First-principles data

| Formula | Space group | System | Functional | V/N [Å^3/atom] |
|---|---|---|---|---|
| SiSn | P-6m2 | +2.25% biaxial strain in the (0001) plane | GGA-PBEsol | 27.8 |